[WC] (001)-oriented Mg5Rh6Cu surface (Immm), film 19.4 angstroms in thickness (remark: doubtful: it includes the strain energy of another functional's geometry): surface energy σ = 1.80 J/m2